Calculated properties

AlIn2ScN4 in P3m1 was studied in DFT (LDA), where its effective mass of electrons equals 0.19 m₀. Within vdW-DF-cx, Zn5Ca2O7 in R3m is found to have an effective mass of electrons of 0.23 m₀.